Computed values

AlCo2Si (P4/mmm) by r²SCAN -> formation energy from the elements -0.52 eV per atom
IrNbSi (P2_1/m) by r²SCAN -> formation energy from the elements -0.88 eV per atom
GaInSc4O (Cmcm) by r²SCAN -> formation energy from the elements -1.29 eV per atom
Rb2AgCrSe4 (Fddd) by r2SCAN+rVV10 -> formation energy from the elements -0.80 eV per atom
VZnLa2O6 (P2_1/c) by r2SCAN+U -> formation energy from the elements -3.07 eV per atom
Ga2La4C (I4/mmm) by r²SCAN -> formation energy from the elements -0.42 eV per atom
SrRuB2O6 (R-3) by r²SCAN -> formation energy from the elements -2.33 eV per atom
SnTl6Br8 (R-3) by r2SCAN+rVV10 -> formation energy from the elements -0.90 eV per atom
AlGa2Sc5 (I4/mcm) by r²SCAN -> formation energy from the elements -0.51 eV per atom
Ga5Nb2 (P4/mbm) by r²SCAN -> formation energy from the elements -0.31 eV per atom
MoTiHf (Amm2) by r²SCAN -> formation energy from the elements -0.04 eV per atom
Sc2ZnSi2 (C2/m) by r²SCAN -> formation energy from the elements -0.67 eV per atom
cubic perovskite BaGeO3 (Pm-3m) by r²SCAN -> formation energy from the elements -2.31 eV per atom
SnCs2I5Cl (I4mm) by r2SCAN+rVV10 -> formation energy from the elements -1.20 eV per atom
InCu6Pd12 (R-3) by r²SCAN -> formation energy from the elements -0.16 eV per atom
LaSrO2I (Cmcm) by r2SCAN+rVV10 -> formation energy from the elements -3.11 eV per atom
PaNaP2 (R-3m) by r²SCAN -> formation energy from the elements -1.04 eV per atom
TaTlRb2O4 (I-4) by r²SCAN -> formation energy from the elements -2.16 eV per atom
cubic YHO (F-43m) by r²SCAN -> formation energy from the elements -2.50 eV per atom
Sn2RuNiNb2 (I-42d) by r²SCAN -> formation energy from the elements -0.35 eV per atom
Ru3NiGd2 (R-3m) by r²SCAN -> formation energy from the elements -0.29 eV per atom
β-HgI2O6 by r2SCAN+rVV10 -> formation energy from the elements -0.40 eV per atom
CoLiBO3 (P-1) by r2SCAN+U -> formation energy from the elements -2.17 eV per atom
Pd2Mg (C2/m) by r²SCAN -> formation energy from the elements -0.57 eV per atom
W4EuSrO12 (Pmm2) by r2SCAN+U -> formation energy from the elements -2.47 eV per atom
GaNi3Ca2Ge4 (P-4m2) by r²SCAN -> formation energy from the elements -0.51 eV per atom
RuNi6Cr2 (C2/m) by r²SCAN -> formation energy from the elements 0.05 eV per atom
SnBa3N (P6_3/mmc) by r2SCAN+rVV10 -> formation energy from the elements -0.78 eV per atom
Zn3Ni2Sc3 (P-62m) by r²SCAN -> formation energy from the elements -0.42 eV per atom
C20H40CuN6O8 (P-1) by r2SCAN+rVV10 -> formation energy from the elements -0.38 eV per atom
MnS2 (P6_3mc) by r2SCAN+rVV10 -> formation energy from the elements -0.80 eV per atom [lab value: MnS2 (Pa-3): formation enthalpy = -0.77978 eV/atom (298 K)]
TaO2F (Cc) by r²SCAN -> formation energy from the elements -3.25 eV per atom